La₂MnIr₃Si₄ (space group No. 115); r2SCAN; ⟨V_Bader⟩(La) 19.7 Å³; ⟨V_Bader⟩(Mn) 13.1 Å³; ⟨V_Bader⟩(Ir) 24.0 Å³; ⟨V_Bader⟩(Si) 13.4 Å³
Rh₄Sb₃Te₅ (space group No. 146); r2SCAN; ⟨V_Bader⟩(Rh) 18.5 Å³; ⟨V_Bader⟩(Sb) 22.8 Å³; ⟨V_Bader⟩(Te) 25.4 Å³
K₂Cu₂HfSe₄ (space group No. 12); r2SCAN; ⟨V_Bader⟩(K) 20.8 Å³; ⟨V_Bader⟩(Cu) 13.7 Å³; ⟨V_Bader⟩(Hf) 13.5 Å³; ⟨V_Bader⟩(Se) 31.6 Å³
ScIrPtGa (space group Pmmm); r2SCAN; ⟨V_Bader⟩(Sc) 9.1 Å³; ⟨V_Bader⟩(Ir) 20.3 Å³; ⟨V_Bader⟩(Pt) 20.3 Å³; ⟨V_Bader⟩(Ga) 12.2 Å³
FeAuO₄ (space group No. 109); r2SCAN+U; ⟨V_Bader⟩(Fe) 7.5 Å³; ⟨V_Bader⟩(Au) 12.2 Å³; ⟨V_Bader⟩(O) 11.4 Å³
Ni₂IrSn₄ (space group No. 166); r2SCAN; ⟨V_Bader⟩(Ir) 22.3 Å³; ⟨V_Bader⟩(Ni) 14.5 Å³; ⟨V_Bader⟩(Sn) 20.4 Å³
NaAcOsO₆ (space group No. 149); r2SCAN; ⟨V_Bader⟩(Na) 7.5 Å³; ⟨V_Bader⟩(Ac) 23.4 Å³; ⟨V_Bader⟩(Os) 8.8 Å³; ⟨V_Bader⟩(O) 15.7 Å³
BaSr₂LaSe₄ (space group No. 10); r2SCAN+rVV10; ⟨V_Bader⟩(Ba) 26.8 Å³; ⟨V_Bader⟩(Sr) 19.8 Å³; ⟨V_Bader⟩(La) 24.3 Å³; ⟨V_Bader⟩(Se) 39.1 Å³